Simulation summary

PET-OMAD-S+D3(BJ) (machine-learned potential) run on GaInS₂ (R3m) finished: G_VRH = 23.87 GPa, Young's modulus E in the Hill approximation = 60.13 GPa, C11 = 102.2 GPa, C12 = 34.68 GPa, C13 = 17.15 GPa, C33 = 55.86 GPa
PBE run on Cr₂N₃Zr (Immm) finished: crystallographic density D_x = 6.493 g/cm3, mean nearest-neighbour (NN) spacing = 2.091 Å, a-axis length = 3.083 Å, b-axis length = 4.355 Å, unit-cell edge length c = 9.038 Å, mean distance between the chromium site and the 6 closest atoms = 2.134 Å
PBEsol run on Cl₄I₂Li₃Na₃ (P2/m), +3% biaxial strain in the (100) plane finished: a-axis length = 6.796 Å, b-axis length = 4.116 Å, unit-cell edge length c = 9.982 Å, crystallographic density D_x = 2.887 g/cm3, mean nearest-neighbour (NN) spacing = 2.705 Å, shortest bond length from Cl to its first coordination sphere = 2.570 Å
PBEsol run on Al₂BiLuO₆ (Fm3̄m), at 3 GPa finished: calculated band gap E_g = 2.48 eV
PBEsol run on BiCa₂Cl (P3m1) finished: G_VRH = 8.63 GPa, Young's modulus E in the Hill approximation = 23.45 GPa, C11 = 42.38 GPa, C12 = 20.52 GPa, C13 = 19.31 GPa
PBEsol run on In2Ga4ScAlSe12 (P1), -0.75% biaxial strain in the (010) plane finished: maximum first-shell Ga–neighbour separation r_max = 2.880 Å, perpendicular strain ε_⊥ along the (010) normal = 1.158 %
PBEsol run on CdHgTe₄Zn₂ (R3m), +1.5% biaxial strain in the (0001) plane finished: volume per atom = 31.7 Å³ per atom
LDA run on MoS₂Se₂V (P3m1), -2.4% biaxial strain in the (0001) plane (remark: doubtful: the average over energy may be far from the value at the Fermi level itself, and can even change the other way) finished: density of states N(E) averaged over approximately E_F ± 0.2 eV = 0.454 states/eV per atom, spin polarization P close to the Fermi level = -8.58 %
PW91 run on AlBIn₂N₄ (I4̄) finished: calculated smallest direct gap = 1.472 eV
PBE+D3(BJ) run on Cd3HgTe4 (Pm) finished: volume per atom = 34.8 Å³ per atom
PBE run on B₆La (Pm3̄m) (remark: without LO-TO splitting) finished: maximum zone-center phonon frequency (no LO-TO splitting) = 1259 1/cm [experiment: highest zone-centre phonon 1258 cm⁻¹ (A1g, highest Raman-active mode, Raman scattering)]
r2SCAN run on Li₂O₇W₂ (P1̄), +2% biaxial strain in the (001) plane, other dimensions held finished: mean nearest-neighbour (NN) spacing = 1.843 Å, shortest bond length from O to its first coordination sphere = 1.743 Å, maximum first-shell O–neighbour separation r_max = 2.188 Å
PBE run on O₈Si₃Sn (Fmm2), at 4 GPa finished: maximum first-shell O–neighbour separation r_max = 1.634 Å, change in cell volume = -4.300 %
r2SCAN run on Cl₃CsTl (Fm3̄m) finished: volume per atom = 34.7 Å³ per atom
PBEsol run on C₂InScZn (P4̄m2) (remark: doubtful: it includes the strain energy of another functional's geometry) finished: E_f = 0.52 eV/atom
PBE run on Ti5HfCN5 (P3m1) (remark: doubtful: it includes the strain energy of another functional's geometry) finished: E_f = -1.58 eV/atom
PBEsol run on GeTe, sheet, -3% biaxial strain in its plane finished: EA = 3.53 eV
PET-OMat-S (machine-learned potential) run on Fe₂MnNi₉ (Cmmm) finished: E_f = -0.10 eV/atom
PBE run on BaCaNb₂O₆ (P4/mmm), +1.8% shear strain between [001] and [110] finished: density of states N(E) averaged over approximately E_F ± 0.2 eV = 0.241 states/eV per atom
PET-OMat-S (machine-learned potential) run on Ge₃Hf₅ (P6₃/mcm), -1.5% biaxial strain in the (10-10) plane finished: strain energy per atom = 6.308 meV per atom, direction-averaged in-plane stress σ_ip (positive for tension) = -3.517 GPa
GW (G₀W₀@PBE) run on C₄Si₃Sn (P3m1), +2% biaxial strain in the (0001) plane finished: calculated band gap E_g = 1.90 eV
SevenNet-0 (machine-learned potential) run on half-Heusler BiCuMg finished: bulk modulus = 58 GPa
r2SCAN run on monoclinic double perovskite CoO₆Sr₂W finished: magnetization M = 0.30 Bohr magnetons per atom
r2SCAN run on NaS₂Yb (R3̄m), -2% uniaxial strain along [0001] (remark: 4f levels left out) finished: strain energy per atom = 2.041 meV per atom, tension-positive uniaxial stress = -1.437 GPa